{"compound": "Ba3Hf2O7", "space_group": "I4/mmm", "method": "SCAN", "net spin moment [Bohr magnetons per atom]": 0.00}
{"compound": "Pr3Re2N6", "space_group": "I4/mmm", "method": "r2SCAN meta-GGA", "remark": "4f moments left out", "net spin moment [Bohr magnetons per atom]": 0.00}
{"compound": "Ga₃S₆Sc", "space_group": "R3", "method": "r2SCAN meta-GGA", "net spin moment [Bohr magnetons per atom]": 0.00}
{"compound": "Cu₂Te₃Ti", "space_group": "C2/m", "method": "r2SCAN+rVV10", "net spin moment [Bohr magnetons per atom]": 0.00}
{"compound": "PTi₃", "space_group": "P4₂/n", "method": "r2SCAN meta-GGA", "net spin moment [Bohr magnetons per atom]": 0.00}
{"compound": "dorallcharite (Fe₃H₆O₁₄S₂Tl)", "method": "r2SCAN+U", "remark": "the magnetic order is undecided", "net spin moment [Bohr magnetons per atom]": 0.19}
{"compound": "potassium cuprate(III) (KCuO₂)", "space_group": "Cmcm", "method": "r2SCAN meta-GGA", "net spin moment [Bohr magnetons per atom]": 0.00}
{"compound": "Cd₂Cl₆Sr", "space_group": "P3̄1m", "method": "r2SCAN+rVV10", "net spin moment [Bohr magnetons per atom]": 0.00}
{"compound": "Al₅NbTi₂", "space_group": "I4/mmm", "method": "r2SCAN meta-GGA", "net spin moment [Bohr magnetons per atom]": 0.00}
{"compound": "HfWO4", "space_group": "P2/c", "method": "r2SCAN meta-GGA", "net spin moment [Bohr magnetons per atom]": 0.00}
{"compound": "LaNa₃O₃", "space_group": "P3̄1m", "method": "r2SCAN meta-GGA", "net spin moment [Bohr magnetons per atom]": 0.00}
{"compound": "TiV₅", "space_group": "C2/m", "method": "r2SCAN meta-GGA", "net spin moment [Bohr magnetons per atom]": 0.00}
{"compound": "Te₈V₉", "space_group": "P1", "method": "r2SCAN+rVV10", "net spin moment [Bohr magnetons per atom]": 0.00}
{"compound": "CuRhTe₄", "space_group": "P2₁/c", "method": "r2SCAN0", "net spin moment [Bohr magnetons per atom]": 0.00}
{"compound": "Ba₃CrO₆", "space_group": "Cmc2₁", "method": "r2SCAN+U", "net spin moment [Bohr magnetons per atom]": 0.00}
{"compound": "MgNi₃Si₂", "space_group": "P6₃/mmc", "method": "DFT (PBEsol)", "net spin moment [Bohr magnetons per atom]": 0.00}
{"compound": "MnSiTb", "space_group": "P4/nmm", "method": "r2SCAN meta-GGA", "remark": "4f moments left out", "net spin moment [Bohr magnetons per atom]": 0.00}
{"compound": "CdNaO₂Rb", "space_group": "C2/m", "method": "r2SCAN meta-GGA", "net spin moment [Bohr magnetons per atom]": 0.00}
{"compound": "CaCu3Ti4O12", "space_group": "Im-3", "method": "HSE06 hybrid DFT", "net spin moment [Bohr magnetons per atom]": 0.00}
{"compound": "Cs₂Pd₃", "space_group": "C2/m", "method": "r2SCAN meta-GGA", "remark": "the magnetic order is undecided", "net spin moment [Bohr magnetons per atom]": 0.04}
{"compound": "SnF3", "space_group": "Fm-3m", "method": "r2SCAN meta-GGA", "net spin moment [Bohr magnetons per atom]": 0.00}
{"compound": "wolframite-type MnMoO4", "space_group": "P2/c", "method": "r2SCAN meta-GGA", "net spin moment [Bohr magnetons per atom]": 0.00}
{"compound": "CuIrMg₂O₆", "space_group": "P2₁/c", "method": "r2SCAN+U", "net spin moment [Bohr magnetons per atom]": 0.00}
{"compound": "PbSc3N2", "space_group": "P63/mmc", "method": "r2SCAN+rVV10", "net spin moment [Bohr magnetons per atom]": 0.00}